DFT results

The (110) surface of CaYAuSn (F-43m) (7.8 Å film) was studied in DFT (LDA), where its work function equals 3.69 eV.

Within optB88-vdW, the (110) Mo3VNb surface (Cmcm) (8.5 Å slab) is found to have a work function of 4.09 eV.

the (10-10) Cu2Pt surface (P-3m1) (11.6 Å slab) was studied in DFT (LDA) (remark: doubtful: it includes the strain energy of another functional's geometry), where its surface energy equals 2.38 J/m2.

Within r2SCAN+rVV10, Zn-site Co (CoZn) in SnZnMg (Cmc2_1) (1 out of 8) is found to have a density of states within about 0.4 eV of the Fermi level of 0.276 states/eV per atom.

A neutral missing F atom (VF) (site 2 of 3) in ordered Rb0.8K0.2F (Immm) (supercell size: 30 atoms) was studied in DFT (PBEsol), where its net spin moment of the cell equals 1 μB and its largest spin moment on one atom equals 0.020 μB.

Within r2SCAN+rVV10, Si-site Sb (SbSi) in Mg2SiO4 (P-3m1) (1 out of 6) is found to have a substitution energy of 7.07 eV.

Zr3ON (R3c) was studied in MACE-MPA-0 (machine-learned potential), where its volume equals 14.7 Å³/atom.

Neutral Li at an interstitial site (Li_i) in BiMgRbCl6 (P312) (supercell size: 27 atoms) was studied in DFT (r2SCAN), where its largest shift of a host atom equals 1.385 Å.

the (10-11) Zn2Sr surface (P6/mmm) (14.2 Å slab) was studied in MVS, where its density of states within about 0.2 eV of the Fermi level equals 0.806 states/eV per atom.

the (001) CuZrGe surface (P4/nmm) (20.0 Å slab) was studied in BEEF-vdW, where its density of states within about 0.2 eV of the Fermi level equals 0.534 states/eV per atom.

A neutral missing Fe atom (VFe) (site 1 of 2) in FeZnPO5 (P-1) (32-atom supercell, elemental reference states) was studied in DFT (r2SCAN), where its formation energy equals 5.07 eV.

Ta-site Zr (ZrTa) in CuCo9WTa (R3m) (1 out of 4) was studied in DFT (r2SCAN), where its substitution energy equals 0.17 eV.

Ta-site Hf (HfTa) in AlMoTaTi (P4mm) (1 out of 8) was studied in DFT (r2SCAN), where its density of states within about 0.4 eV of the Fermi level equals 0.533 states/eV per atom.

A neutral missing O atom (VO) (5-fold site) in HfBa6O8 (Fm-3m) (30-atom supercell, elemental reference states) was studied in DFT (PBEsol), where its formation energy equals 5.83 eV.

Within DFT (PBEsol), Cu22Zn2Zr3Mg9 (P31m) (middle dopant pair) is found to have a density of states within about 0.4 eV of the Fermi level of 0.408 states/eV per atom and an interaction energy of the pair (negative for attraction) of 0.053 eV.

Within rev-vdW-DF2, ordered W0.5Mo0.5STe (Pm) is found to have an onset of strong absorption (10 per μm) of 1.473 eV, a reflectance at 589 nm of 44.22 %, a refractive index at 589 nm of 4.602, an extinction coefficient at 589 nm of 1.271, a refractive index at 193 nm of 1.468 and an extinction coefficient at 193 nm of 2.156.